Computed values

Formula; Case; Functional; Remark; Length of the new Ge-F bond in the product [Å]
F-terminated Ge(100)-(2×1), one F per dimer atom; "etch step (*Ge)2GeF2 + F(g) → (*Ge)GeF3 + *Ge• (F• breaking the Ge-Ge back bond; once the site has reacted with 1 F2), 1.28 nm² surface cell"; r2SCAN+rVV10; its electronic state is in doubt; 1.73